Calculated properties

With transition-state theory on HSE06-D3(BJ)//r2SCAN+rVV10, we obtain for the reaction [C4H9O3P]H* + HfCp(NMe2)3 → [C4H9O3P]Hf(C5H5)(NMe2)2* + HNMe2 (HfCp(NMe2)3 = (cyclopentadienyl)tris(dimethylamido)hafnium) at a full inhibitor layer of butylphosphonic acid (bound by BuPO3H2 + OH* → PC4H10O3* + H2O; 3.3 per nm²), less one molecule per cell, on amorphous HfO<sub>2</sub> with 6.7×10¹⁴ OH/cm² (cell footprint 1.19 nm², gas pressure set to 10 Pa) (remark: not checked against measurements; from a constrained structure, not a true saddle; one patch of a glass that a learned potential made; with estimated vibrations) a log10 of the net rate per site in s⁻¹ at 150 °C, ignoring competing reactions of 1.1, a log10 of the net rate per site in s⁻¹ at 250 °C, ignoring competing reactions of -0.4 and a log10 of the net rate per site in s⁻¹ at 350 °C, ignoring competing reactions of -1.5.
With transition-state theory on optB88-vdW//r2SCAN+rVV10, we obtain for the reaction N-H* + Ru(PhEt)(Et-chd) → N-Ru(Et-chd)(PhEt·H)* (Ru(PhEt)(Et-chd) = (1-ethyl-1,4-cyclohexadiene)(ethylbenzene)ruthenium) at a full inhibitor layer of acetylacetone (enol) (bound by Hacac + NH2* → C5H7O2* + NH3; 3.4 per nm²) on NH<sub>2</sub>/NH-terminated amorphous Si<sub>3</sub>N<sub>4</sub> (4.3 NH<sub>2</sub>/nm², 4.3 NH/nm²) (cell footprint 1.16 nm², gas pressure set to 10 Pa) (remark: not checked against measurements; crowded by its periodic images; from a constrained structure, not a true saddle; its edge-sharing tetrahedra may be unusually reactive; one patch of a glass that a learned potential made; the final products' energy is unknown; the slab has a lower form; with estimated vibrations) a log10 of the net rate per site in s⁻¹ at 150 °C, ignoring competing reactions of -85.9, a log10 of the net rate per site in s⁻¹ at 250 °C, ignoring competing reactions of -70.0 and a log10 of the net rate per site in s⁻¹ at 350 °C, ignoring competing reactions of -59.2.
With transition-state theory on optB88-vdW//r2SCAN+rVV10, we obtain for the reaction Hf(NMe2)4 → C8H23HfN4* + H* (by C-H scission; Hf(NMe2)4 = tetrakis(dimethylamido)hafnium) at a full inhibitor layer of 1-octanethiol (bound by OctSH → C8H17S* + ½ H2; 6.1 per nm²) on clean copper (111) surface (cell footprint 1.48 nm², gas pressure set to 10 Pa) (remark: not checked against measurements; a structure isn't fully relaxed; a surface atom is drawn up, over an unknown barrier; from a constrained structure, not a true saddle; its electronic state is in doubt; the final products' energy is unknown; with estimated vibrations) a log10 of the net rate per site in s⁻¹ at 150 °C, ignoring competing reactions of -48.9, a log10 of the net rate per site in s⁻¹ at 250 °C, ignoring competing reactions of -40.6 and a log10 of the net rate per site in s⁻¹ at 350 °C, ignoring competing reactions of -34.9.
With transition-state theory on rev-vdW-DF2//r2SCAN+rVV10, we obtain for the reaction Hf(NMe2)4 → C8H23HfN4* + H* (by C-H scission; Hf(NMe2)4 = tetrakis(dimethylamido)hafnium) at a full inhibitor layer of 2,2,6,6-tetramethyl-3,5-heptanedione (enol) (bound by Hthd → C11H19O2* + ½ H2; 1.3 per nm²) on clean tungsten (110) surface (cell footprint 1.48 nm², gas pressure set to 10 Pa) (remark: not checked against measurements; assumes that the H is carried off; other bonds change too; with estimated vibrations) a log10 of the net rate per site in s⁻¹ at 150 °C, ignoring competing reactions of -9.5, a log10 of the net rate per site in s⁻¹ at 250 °C, ignoring competing reactions of -9.0 and a log10 of the net rate per site in s⁻¹ at 350 °C, ignoring competing reactions of -8.6.
With transition-state theory on optB88-vdW//r2SCAN+rVV10, we obtain for the reaction HfCp(NMe2)3 → C11H22HfN3* + H* (by C-H scission; HfCp(NMe2)3 = (cyclopentadienyl)tris(dimethylamido)hafnium) at a full inhibitor layer of butylamine (bound by BuNH2 → C4H10N* + ½ H2; 2.5 per nm²), less one molecule per cell, on bare Ru(0001) (1.57 nm² cell, gas at 10 Pa) (remark: not checked against measurements; an unconfirmed saddle; assumes that the H is carried off; with estimated vibrations) a log10 of the net rate per site in s⁻¹ at 150 °C, ignoring competing reactions of 4.1, a log10 of the net rate per site in s⁻¹ at 250 °C, ignoring competing reactions of 4.1 and a log10 of the net rate per site in s⁻¹ at 350 °C, ignoring competing reactions of 3.4.
With transition-state theory on r2SCAN+rVV10, we obtain for the reaction OH* + MeSO3H → O3SMe* + H2O (MeSO3H = methanesulfonic acid) on amorphous SiO2 with 4.1 OH per nm² (1.45 nm² cell, gas at 10 Pa) (remark: this method missed its lab check on sticking probabilities; one patch of a glass that a learned potential made; the slab has a lower form) a log10 of the net rate per site in s⁻¹ at 150 °C, ignoring competing reactions of 3.8, a log10 of the net rate per site in s⁻¹ at 250 °C, ignoring competing reactions of 2.8, a log10 of the net rate per site in s⁻¹ at 350 °C, ignoring competing reactions of 1.9 and a log10 of the net rate per site in s⁻¹ at 450 °C, ignoring competing reactions of 1.2.
With transition-state theory on optB88-vdW//r2SCAN+rVV10, we obtain for the reaction MoO2Cl2 → MoO2Cl* + Cl* at a full inhibitor layer of trimethoxy(phenyl)silane (bound by SiPh(OMe)3 → SiC8H11O2* + CH3O*; 1.1 per nm²), less one molecule per cell, on TiN (100), bare (cell footprint 1.78 nm², gas pressure set to 10 Pa) (remark: not checked against measurements; the product can fall back, so it assumes a further step that takes 1 s; with estimated vibrations) a log10 of the net rate per site in s⁻¹ at 250 °C, ignoring competing reactions of -2.1, a log10 of the net rate per site in s⁻¹ at 400 °C, ignoring competing reactions of -1.4 and a log10 of the net rate per site in s⁻¹ at 550 °C, ignoring competing reactions of -1.0.
Calculations on the reaction O-[C3H9Si]* + AlMe3 → O-AlMe2* + [C3H9Si]Me (AlMe3 = trimethylaluminium) at a full inhibitor layer of (dimethylamino)trimethylsilane (bound by SiMe3(NMe2) + H* → SiC3H9* + C2H7N; 2.7 per nm²) on amorphous Al2O3 with 7.2 OH per nm² (1.11 nm² cell, gas at 10 Pa) with transition-state theory on rev-vdW-DF2//r2SCAN+rVV10 (remark: not checked against measurements; one patch of a glass that a learned potential made; the slab has a lower form; with estimated vibrations) yield a log10 of the net rate per site in s⁻¹ at 150 °C, ignoring competing reactions of -11.2, a log10 of the net rate per site in s⁻¹ at 250 °C, ignoring competing reactions of -9.5 and a log10 of the net rate per site in s⁻¹ at 350 °C, ignoring competing reactions of -8.3.
With transition-state theory on r2SCAN+rVV10, we obtain for the reaction HfCl4 → HfCl3* + Cl* at a full inhibitor layer of acetic acid (bound by AcOH → C2H3O* + O* + ½ H2; 3.9 per nm²), less one molecule per cell, on clean molybdenum (110) surface (cell footprint 1.54 nm², gas pressure set to 10 Pa) (remark: not checked against measurements; from a constrained structure, not a true saddle; the product can fall back, so it assumes a further step that takes 1 s; with estimated vibrations) a log10 of the net rate per site in s⁻¹ at 150 °C, ignoring competing reactions of 2.6, a log10 of the net rate per site in s⁻¹ at 250 °C, ignoring competing reactions of 2.1 and a log10 of the net rate per site in s⁻¹ at 350 °C, ignoring competing reactions of 1.8.
Calculations on the reaction SiMe2(NMe2)2 → C6H17N2Si* + H* (by C-H scission; SiMe2(NMe2)2 = bis(dimethylamino)dimethylsilane) on clean (001) surface of C54-type TiSi<sub>2</sub> (cell footprint 1.57 nm², gas pressure set to 10 Pa) with transition-state theory on r2SCAN+rVV10 (remark: this method missed its lab check on sticking probabilities; assumes that the H is carried off; other bonds change too; the slab has a lower form) yield a log10 of the net rate per site in s⁻¹ at 150 °C, ignoring competing reactions of 1.5, a log10 of the net rate per site in s⁻¹ at 250 °C, ignoring competing reactions of 0.6, a log10 of the net rate per site in s⁻¹ at 350 °C, ignoring competing reactions of -0.1 and a log10 of the net rate per site in s⁻¹ at 450 °C, ignoring competing reactions of -0.5.